Relaxed structures from a DFT study of these cases:
- RuO4 adsorbed on a full inhibitor layer of octylphosphonic acid (bound by OctPO3H2 → PC8H18O3* + ½ H2; 5.7 per nm²) on bare Ru(0001)
- the reaction [C8H17O3P]H* + RuO4 → [C8H17O3P]ORuO2(OH)* at a full inhibitor layer of octylphosphonic acid (bound by OctPO3H2 → PC8H18O3* + ½ H2; 5.7 per nm²) on bare Ru(0001)
- the reaction RuO4 → RuO3* + O* at a full inhibitor layer of octylphosphonic acid (bound by OctPO3H2 → PC8H18O3* + ½ H2; 5.7 per nm²) on bare Ru(0001)
- RuO4 adsorbed on a full inhibitor layer of octylphosphonic acid (bound by OctPO3H2 → PC8H18O3* + ½ H2; 5.7 per nm²), less one molecule per cell, on bare Ru(0001)
- the reaction RuO4 → RuO3* + O* at a full inhibitor layer of octylphosphonic acid (bound by OctPO3H2 → PC8H18O3* + ½ H2; 5.7 per nm²), less one molecule per cell, on bare Ru(0001)

They can include metastable forms and reference structures, such as a clean host or a free molecule. Learned potentials proposed many of the starting structures, and made any amorphous part.

A slab (C64H144O28P8Ru101), relaxed in r2SCAN+rVV10 with the first 50 atoms held:
345
Lattice="13.485 0 0 -6.7425 11.6784 0 0 0 35" pbc="T T F"
Ru 0 1.557 6
Ru 2.697 1.557 6
Ru 5.394 1.557 6
Ru 8.091 1.557 6
Ru 10.788 1.557 6
Ru -1.349 3.893 6
Ru 1.348 3.893 6
Ru 4.045 3.893 6
Ru 6.742 3.893 6
Ru 9.439 3.893 6
Ru -2.697 6.229 6
Ru 0 6.229 6
Ru 2.697 6.229 6
Ru 5.394 6.229 6
Ru 8.091 6.229 6
Ru -4.046 8.564 6
Ru -1.349 8.564 6
Ru 1.348 8.564 6
Ru 4.045 8.564 6
Ru 6.742 8.564 6
Ru -5.394 10.9 6
Ru -2.697 10.9 6
Ru 0 10.9 6
Ru 2.697 10.9 6
Ru 5.394 10.9 6
Ru 1.348 0.779 8.126
Ru 4.045 0.779 8.126
Ru 6.742 0.779 8.126
Ru 9.439 0.779 8.126
Ru 12.136 0.779 8.126
Ru 0 3.114 8.126
Ru 2.697 3.114 8.126
Ru 5.394 3.114 8.126
Ru 8.091 3.114 8.126
Ru 10.788 3.114 8.126
Ru -1.349 5.45 8.126
Ru 1.348 5.45 8.126
Ru 4.045 5.45 8.126
Ru 6.742 5.45 8.126
Ru 9.439 5.45 8.126
Ru -2.697 7.786 8.126
Ru 0 7.786 8.126
Ru 2.697 7.786 8.126
Ru 5.394 7.786 8.126
Ru 8.091 7.786 8.126
Ru -4.046 10.121 8.126
Ru -1.349 10.121 8.126
Ru 1.348 10.121 8.126
Ru 4.045 10.121 8.126
Ru 6.742 10.121 8.126
Ru 8.1 1.556 10.242
Ru -1.355 3.898 10.25
Ru 1.353 3.892 10.244
Ru -1.359 8.564 10.248
Ru -0.001 1.551 10.255
Ru 2.7 1.555 10.253
Ru 5.39 1.563 10.265
Ru 10.788 1.561 10.259
Ru 4.05 3.896 10.26
Ru 6.74 3.898 10.259
Ru 9.442 3.903 10.261
Ru -2.7 6.232 10.262
Ru -0.004 6.233 10.252
Ru 2.695 6.227 10.264
Ru 5.398 6.234 10.262
Ru 8.098 6.232 10.275
Ru -4.045 8.56 10.251
Ru 1.347 8.567 10.26
Ru 4.049 8.554 10.253
Ru 6.743 8.559 10.252
Ru -5.397 10.892 10.258
Ru -2.699 10.904 10.266
Ru 0.003 10.887 10.256
Ru 2.697 10.897 10.258
Ru 5.398 10.892 10.261
Ru 1.355 0.775 12.279
Ru 4.049 0.795 12.314
Ru 6.759 0.778 12.263
Ru 9.446 0.78 12.289
Ru 12.135 0.777 12.288
Ru 0.006 3.12 12.275
Ru 2.693 3.115 12.281
Ru 5.39 3.13 12.311
Ru 8.095 3.1 12.262
Ru 10.807 3.137 12.303
Ru 1.311 5.44 12.27
Ru -1.358 5.473 12.269
Ru 4.052 5.474 12.3
Ru 6.751 5.486 12.316
Ru 9.453 5.476 12.345
Ru -2.711 7.773 12.28
Ru -0.027 7.792 12.298
Ru 2.705 7.77 12.309
Ru 5.418 7.778 12.273
Ru 8.091 7.782 12.285
Ru -4.042 10.102 12.305
Ru -1.352 10.12 12.286
Ru 1.365 10.109 12.306
Ru 4.062 10.086 12.286
Ru 6.737 10.09 12.315
O 8.06 3.048 14.333
O 1.062 5.436 14.343
O -1.276 10.28 14.338
O 1.353 0.716 14.384
O 9.464 0.69 14.38
O 12.112 0.847 14.41
O 2.712 3.172 14.359
O 11.013 3.193 14.426
O 0.054 7.773 14.444
O 1.547 10.089 14.421
O 4.174 0.799 14.468
O 6.719 0.759 14.472
O -0.003 2.968 14.528
O 5.265 3.341 14.52
O 3.97 5.428 14.464
O -4.195 10.213 14.486
O 4.026 10.15 14.522
O 6.763 10.168 14.463
H 6.117 4.525 14.645
O 6.871 5.243 14.639
O 9.348 5.299 14.552
O 2.556 7.462 14.618
H 6.873 1.706 14.706
H 0.777 2.374 14.677
H 3.224 6.676 14.674
H 4.886 10.593 14.719
P 12.083 2.267 14.944
P 3.886 3.947 14.921
P -5.514 10.979 14.925
P 2.667 10.961 14.931
P -1.384 11.668 14.93
P 8.197 4.415 14.989
P 1.12 6.817 14.958
H -4.03 9.227 14.957
H -3.027 5.757 15.529
O -3.868 8.077 15.495
H -0.905 8.353 15.477
O -2.406 6.181 16.213
O -1.44 8.482 16.33
P -2.764 7.691 16.442
C 12.054 2.172 16.735
C 3.746 3.901 16.713
C 8.199 3.964 16.727
C 1.034 6.58 16.731
H -0.586 10.538 16.743
C -5.5 11.043 16.718
C 2.649 11.074 16.73
C -1.226 11.422 16.701
H 2.904 0.761 16.78
H 8.917 3.135 16.756
H 9.129 0.436 16.947
H 7.213 3.51 16.895
H 1.663 5.701 16.908
H 0.008 6.266 16.945
H 4.801 11.144 16.902
H 12.648 1.291 16.996
H 11.019 1.928 17.002
H 4.085 2.902 17.002
H 2.677 3.923 16.954
H 5.52 5.094 17.095
H -5.057 10.098 17.051
H 1.828 10.455 17.098
H 6.948 11.006 17.061
H -2.202 11.079 17.058
H 1.373 1.467 17.213
H 0.075 3.641 17.198
C 1.981 0.562 17.332
H 7.057 1.152 17.254
H 4.022 5.952 17.343
H 2.462 8.076 17.33
H -1.562 4.244 17.362
H 4.098 9.623 17.385
C 3.953 10.705 17.437
C -0.931 3.369 17.541
C 4.505 4.978 17.492
C 6.095 0.796 17.637
H 9.518 5.382 17.615
C 1.479 7.711 17.648
H 0.782 8.551 17.563
H 5.445 1.673 17.713
C 8.531 4.966 17.814
H 7.819 5.8 17.803
C -3.223 8.048 18.135
H -3.579 9.084 18.096
H -4.087 7.445 18.419
H 5.85 9.08 18.656
C 2.247 0.293 18.806
H -1.241 8.537 18.811
H 10.511 0.592 18.889
H 0.164 10.947 18.909
H -3.834 11.097 18.889
C 3.966 11.191 18.881
C 6.285 0.168 19.018
C -0.89 3.018 19.026
C 4.565 4.635 18.976
H 9.153 3.376 19.111
H 5.112 3.69 19.094
H 2.213 6.358 19.143
C 1.555 7.237 19.094
H 6.065 11.534 19.145
H -0.319 2.088 19.153
C 8.562 4.3 19.185
H -1.754 6.916 19.242
C -2.098 7.953 19.161
H 3.808 1.725 19.259
H 3.551 4.428 19.343
H -5.433 11.661 19.277
H 11.58 2.79 19.379
H 0.57 6.891 19.424
H 3.134 10.737 19.429
H -1.431 11.491 19.38
H 7.554 3.989 19.481
H 0.724 4.342 19.537
H 6.204 5.947 19.485
C 2.831 1.415 19.649
H 2.183 2.3 19.6
C 5.278 10.936 19.619
H 7.912 1.378 19.744
H 3.035 8.661 19.665
C 5.722 9.475 19.672
H 4.621 6.615 19.828
C -0.272 4.081 19.92
H -0.866 5.004 19.871
H 10.181 5.488 19.925
C 5.208 5.689 19.868
C 2.079 8.295 20.048
H 1.402 9.16 20.05
H 7.86 9.694 19.96
C 6.908 1.074 20.067
H 4.926 8.881 20.132
H 6.321 1.998 20.153
C 9.177 5.187 20.253
H 8.595 6.115 20.342
H -2.897 9.497 20.418
H 7.21 8.156 20.482
C -2.534 8.466 20.525
C 7.005 9.234 20.468
H 5.173 11.327 20.636
H -3.388 7.885 20.887
H 3.589 0.04 21.109
C 2.968 0.948 21.094
H -0.569 9.031 21.188
H 5.886 4.264 21.326
C 5.318 5.205 21.309
H 0.832 11.158 21.346
C 6.991 0.405 21.433
H 0.398 2.668 21.393
C -0.153 3.616 21.365
H 2.915 6.899 21.446
H 1.983 0.641 21.464
H 9.828 3.575 21.516
C 2.264 7.783 21.469
C -1.412 8.428 21.549
C 9.283 4.523 21.616
H -1.037 7.399 21.629
H 5.983 0.099 21.744
H 4.552 2.274 21.715
H 4.316 4.946 21.678
H -1.152 3.383 21.758
H 1.523 4.864 21.881
H 6.979 6.427 21.934
H 1.302 7.43 21.856
C 6.931 9.755 21.898
H 6.786 10.837 21.877
H 8.282 4.258 21.977
C 3.561 1.956 22.064
H 2.938 2.859 22.084
H 3.824 9.149 22.089
H 8.637 1.542 22.231
C 0.532 4.615 22.287
H -0.032 5.557 22.294
H -2.497 5.65 22.283
C 5.964 6.188 22.274
H 5.409 7.135 22.262
H -4.438 9.935 22.287
C 2.847 8.798 22.442
H 6.043 9.34 22.39
C 7.609 1.285 22.512
H 2.213 9.693 22.474
H 7.055 2.233 22.566
C 9.981 5.398 22.646
H 9.445 6.352 22.734
C -5.315 9.45 22.718
H 8.367 8.376 22.751
C -1.829 8.918 22.927
H -2.19 9.951 22.852
O 11.088 0.167 23.191
O 0.237 1.068 23.242
H -2.679 8.327 23.285
H 4.292 0.478 23.436
C 3.676 1.385 23.473
H 0.147 9.445 23.588
H 1.243 3.168 23.7
C 0.679 4.105 23.715
H 6.564 4.695 23.696
C 6.028 5.652 23.699
H -5.42 9.803 23.747
H 2.684 1.064 23.806
H 3.569 7.291 23.781
C 2.98 8.214 23.842
H 1.447 11.373 23.823
C 7.62 0.628 23.885
H 10.618 3.792 23.925
C -0.704 8.853 23.946
C 10.09 4.747 24.017
H 5.012 5.421 24.04
H -0.345 7.818 24.016
H -0.311 3.85 24.108
H 6.596 0.35 24.16
Ru 12.371 0.662 24.206
H 5.271 2.684 24.158
H 1.989 7.912 24.19
H 2.356 5.356 24.284
H 9.086 4.502 24.379
H 7.739 6.785 24.4
C 4.273 2.365 24.47
H 3.653 3.26 24.559
C 1.358 5.094 24.647
H 4.637 9.41 24.557
H 9.257 1.776 24.722
H -1.681 5.896 24.679
H 0.789 6.023 24.727
C 6.696 6.61 24.674
H 6.192 7.58 24.684
C 3.618 9.152 24.849
H 3.061 10.089 24.929
C 8.224 1.515 24.963
C -2.682 5.628 25.031
O 11.886 2.024 25.105
H 7.66 2.446 25.067
H -3.232 6.558 25.2
C -1.112 9.338 25.329
H -1.498 10.362 25.252
O 6.069 11.074 25.251
H 4.362 1.923 25.465
H 1.464 4.684 25.653
H 6.683 6.217 25.692
H -1.946 8.728 25.692
H 3.663 8.703 25.842
H 8.225 1.019 25.936
H -2.571 5.123 25.991
H 0.866 9.922 25.993
C 0.037 9.293 26.326
H 0.421 8.275 26.434
H -0.27 9.64 27.313

A slab (C64H144O28P8Ru101), relaxed in r2SCAN+rVV10 with the first 50 atoms held:
345
Lattice="13.485 0 0 -6.7425 11.6784 0 0 0 35" pbc="T T F"
Ru 0 1.557 6
Ru 2.697 1.557 6
Ru 5.394 1.557 6
Ru 8.091 1.557 6
Ru 10.788 1.557 6
Ru -1.349 3.893 6
Ru 1.348 3.893 6
Ru 4.045 3.893 6
Ru 6.742 3.893 6
Ru 9.439 3.893 6
Ru -2.697 6.229 6
Ru 0 6.229 6
Ru 2.697 6.229 6
Ru 5.394 6.229 6
Ru 8.091 6.229 6
Ru -4.046 8.564 6
Ru -1.349 8.564 6
Ru 1.348 8.564 6
Ru 4.045 8.564 6
Ru 6.742 8.564 6
Ru -5.394 10.9 6
Ru -2.697 10.9 6
Ru 0 10.9 6
Ru 2.697 10.9 6
Ru 5.394 10.9 6
Ru 1.348 0.779 8.126
Ru 4.045 0.779 8.126
Ru 6.742 0.779 8.126
Ru 9.439 0.779 8.126
Ru 12.136 0.779 8.126
Ru 0 3.114 8.126
Ru 2.697 3.114 8.126
Ru 5.394 3.114 8.126
Ru 8.091 3.114 8.126
Ru 10.788 3.114 8.126
Ru -1.349 5.45 8.126
Ru 1.348 5.45 8.126
Ru 4.045 5.45 8.126
Ru 6.742 5.45 8.126
Ru 9.439 5.45 8.126
Ru -2.697 7.786 8.126
Ru 0 7.786 8.126
Ru 2.697 7.786 8.126
Ru 5.394 7.786 8.126
Ru 8.091 7.786 8.126
Ru -4.046 10.121 8.126
Ru -1.349 10.121 8.126
Ru 1.348 10.121 8.126
Ru 4.045 10.121 8.126
Ru 6.742 10.121 8.126
Ru 8.1 1.557 10.244
Ru -1.351 3.899 10.242
Ru 1.352 3.891 10.242
Ru -0.002 1.549 10.262
Ru 2.701 1.552 10.256
Ru 5.388 1.562 10.267
Ru 10.79 1.554 10.256
Ru 4.05 3.896 10.258
Ru 6.74 3.897 10.26
Ru 9.436 3.905 10.254
Ru -2.701 6.233 10.263
Ru -0.004 6.234 10.252
Ru 2.696 6.227 10.263
Ru 5.398 6.234 10.262
Ru 8.098 6.233 10.274
Ru -4.044 8.561 10.254
Ru -1.358 8.564 10.251
Ru 1.347 8.566 10.26
Ru 4.049 8.555 10.253
Ru 6.743 8.558 10.25
Ru -5.395 10.893 10.259
Ru -2.699 10.904 10.27
Ru 0.002 10.887 10.255
Ru 2.697 10.896 10.256
Ru 5.398 10.897 10.264
Ru 1.355 0.776 12.286
Ru 4.05 0.792 12.327
Ru 6.759 0.779 12.262
Ru 9.448 0.778 12.288
Ru 12.135 0.78 12.314
Ru 0.005 3.123 12.277
Ru 2.692 3.112 12.275
Ru 5.39 3.128 12.31
Ru 8.096 3.102 12.27
Ru 10.805 3.132 12.265
Ru 1.314 5.441 12.265
Ru -1.356 5.469 12.266
Ru 4.051 5.474 12.3
Ru 6.751 5.485 12.316
Ru 9.451 5.477 12.347
Ru -2.712 7.773 12.285
Ru -0.026 7.791 12.301
Ru 2.706 7.77 12.309
Ru 5.417 7.778 12.273
Ru 8.089 7.782 12.285
Ru -4.044 10.104 12.311
Ru -1.349 10.119 12.289
Ru 1.367 10.109 12.301
Ru 4.063 10.088 12.284
Ru 6.735 10.093 12.304
O 2.71 3.162 14.338
O 10.984 3.212 14.311
O 1.073 5.427 14.329
O -1.264 10.269 14.34
O 1.34 0.719 14.395
O 9.468 0.685 14.381
O 8.065 3.059 14.356
O 1.561 10.083 14.402
O 6.741 10.173 14.423
O 4.191 0.785 14.506
O 6.733 0.757 14.45
O 12.099 0.886 14.516
O 5.265 3.337 14.511
O 3.967 5.418 14.464
O 0.062 7.761 14.457
O 4.041 10.147 14.514
O -4.217 10.211 14.495
O -0.029 2.991 14.551
H 6.107 4.531 14.631
O 6.858 5.252 14.619
O 9.34 5.313 14.575
O 2.562 7.454 14.637
H 6.905 1.697 14.702
H 0.721 2.353 14.691
H 3.232 6.667 14.685
H 4.907 10.574 14.726
P 3.883 3.933 14.91
P -5.534 10.972 14.915
P 2.681 10.952 14.922
P -1.356 11.657 14.94
P 12.032 2.333 14.957
P 8.182 4.432 15.005
P 1.13 6.8 14.962
H -4 9.194 14.969
O -3.783 8.075 15.417
H -0.86 8.321 15.503
H -3.064 5.768 15.589
O -2.453 6.174 16.297
O -1.394 8.451 16.364
P -2.744 7.708 16.451
C 11.758 2.633 16.712
H 11.246 3.6 16.68
C 3.707 3.856 16.693
C 1.016 6.512 16.726
H -0.256 10.663 16.66
C -5.638 10.99 16.697
C 2.631 11.01 16.714
C -1.08 11.383 16.694
C 8.124 4.038 16.758
H 8.845 3.218 16.867
H 7.135 3.581 16.891
H 2.631 3.839 16.897
H 1.648 5.634 16.891
H -0.013 6.177 16.896
H 6.809 11.254 16.928
H 8.949 0.311 16.966
H 4.068 2.861 16.972
H -5.517 9.953 17.031
H 1.904 10.259 17.031
H 1.876 1.28 17.118
H 11.014 1.906 17.055
H -1.931 10.802 17.055
H 4.722 11.455 17.091
H 3.091 0.032 17.16
H 0.276 3.258 17.247
H 5.44 5.052 17.226
H 6.841 1.415 17.304
H 3.924 5.908 17.343
H 4.29 9.768 17.311
C 2.056 0.248 17.436
C 4.394 4.935 17.528
H 2.425 7.955 17.499
C 3.939 10.792 17.477
H 0.74 8.47 17.587
C 6.004 0.813 17.677
C -0.579 2.753 17.713
H 9.373 5.505 17.68
H 7.664 5.926 17.708
C 1.405 7.609 17.707
H 5.157 1.493 17.807
C 8.373 5.096 17.821
H -0.235 1.764 18.03
H -3.575 9.234 17.956
C -3.29 8.182 18.089
H -4.212 7.649 18.333
H -1.312 4.569 18.587
C 1.848 0.093 18.934
C -1.063 3.552 18.923
H -1.331 8.558 18.908
H 6.019 9.32 18.923
H 0.494 11.222 18.908
C 6.366 0.201 19.031
C 4.31 4.575 19.006
C 3.691 11.06 18.956
H 10.065 0.408 19.073
C 1.319 7.09 19.138
H 0.786 0.248 19.156
H 4.869 3.645 19.172
C 8.292 4.512 19.228
H 1.974 6.216 19.241
C -2.268 8.086 19.221
H -4.703 10.727 19.208
H 11.486 3.11 19.287
H 8.929 3.619 19.287
H 3.268 4.332 19.254
H 0.303 6.726 19.329
H 2.868 10.417 19.283
H -1.201 11.225 19.347
H 7.271 4.171 19.436
H -2.036 7.035 19.428
H 2.467 2.051 19.586
H 3.734 0.837 19.686
H 5.83 5.937 19.725
H 5.608 11.671 19.743
C 2.66 1.001 19.841
H 0.872 4.039 19.76
H 7.541 1.798 19.879
H 4.191 6.541 19.876
C 5.555 9.515 19.898
C 4.869 10.877 19.905
C 4.805 5.637 19.976
H 2.708 8.497 19.951
H 4.797 8.733 20.034
C 6.646 1.217 20.128
C -0.088 3.617 20.089
H 9.779 5.795 20.078
H 1.035 8.999 20.091
H 5.813 1.931 20.181
H 8.143 6.421 20.217
C 1.701 8.129 20.176
C 8.743 5.502 20.291
H -2.982 9.822 20.262
H 0.119 2.601 20.444
C -2.783 8.765 20.486
H -3.748 8.329 20.771
H 7.451 10.043 20.785
H -0.739 5.489 20.942
H 4.478 11.041 20.91
O 10.17 1.977 21.022
H 7.025 8.352 20.959
C 6.614 9.37 20.996
C 2.299 0.746 21.299
C -0.64 4.438 21.25
H 1.216 0.861 21.427
C 4.745 5.129 21.41
H -0.864 9.141 21.388
C 6.829 0.578 21.498
H -1.661 4.1 21.47
H 5.365 4.227 21.496
H -4.231 11.374 21.536
H 0.957 11.586 21.478
H 3.719 4.8 21.624
C 1.685 7.611 21.605
C 8.671 4.967 21.713
H 2.363 6.752 21.682
C -1.821 8.679 21.661
H -0.785 11.624 21.718
H 9.243 4.036 21.777
H 0.688 7.23 21.85
H -1.605 7.625 21.875
H 7.633 4.703 21.955
H 2.801 2.687 22.079
H 4.095 1.508 22.22
C 3.008 1.634 22.308
H 1.208 4.732 22.325
H 6.199 6.463 22.287
H 3.076 9.08 22.342
O 12.539 1.274 22.36
H 7.924 2.168 22.447
H 4.545 7.036 22.379
C 6.119 9.655 22.411
Ru 10.85 1.498 22.525
C 0.195 4.352 22.52
H -3.221 6.143 22.547
C 5.167 6.137 22.467
H 5.768 10.685 22.478
C 7.007 1.593 22.619
H 6.188 2.325 22.585
H 8.699 6.93 22.583
C 2.095 8.672 22.616
H 5.258 9.018 22.638
H 1.405 9.523 22.558
C 9.197 5.963 22.736
H -2.571 10.403 22.709
H 0.306 3.297 22.796
C -2.367 9.344 22.917
O 10.148 0.027 23.032
H -3.333 8.892 23.173
H -5.439 10.121 23.276
H -0.489 6.176 23.437
H 7.577 8.429 23.452
C 7.201 9.454 23.46
C 2.573 1.33 23.737
O 10.553 2.718 23.679
C -0.418 5.111 23.69
H 1.485 1.447 23.809
H -1.444 4.759 23.839
C 5.044 5.574 23.878
H -0.473 9.718 23.868
H 7.811 0.17 24.003
H 2.775 0.275 23.953
C 7.048 0.955 24
H 5.647 4.661 23.952
H 4.007 5.258 24.039
C 2.143 8.152 24.045
H 2.787 7.266 24.079
C -1.431 9.243 24.112
H 6.089 0.457 24.187
C 9.011 5.517 24.179
H 9.527 4.566 24.324
H 1.145 7.806 24.338
H -1.205 8.187 24.306
H 7.949 5.313 24.356
H 6.827 9.661 24.465
H 3.027 3.26 24.604
H 4.351 2.1 24.71
C 3.265 2.207 24.768
H 3.64 9.543 24.772
H 1.403 5.279 24.859
H 6.502 6.847 24.862
H 4.858 7.47 24.918
H 8.322 2.418 24.959
C 0.371 4.94 24.98
C 5.455 6.557 24.965
H -2.896 6.726 25.039
C 2.641 9.191 25.039
H 1.991 10.068 25.046
C 7.343 1.956 25.108
H 6.598 2.756 25.128
H 9.003 7.496 25.082
C 9.521 6.538 25.185
H -2.252 10.919 25.184
H 0.398 3.888 25.277
C -1.997 9.871 25.379
H -2.938 9.373 25.638
H 2.959 1.953 25.785
H -0.07 5.508 25.802
H 5.326 6.125 25.96
H 7.342 1.479 26.09
H 2.678 8.791 26.054
H 9.382 6.194 26.212
H -0.101 10.326 26.322
C -1.026 9.79 26.548
H -0.759 8.752 26.764
H -1.45 10.222 27.456
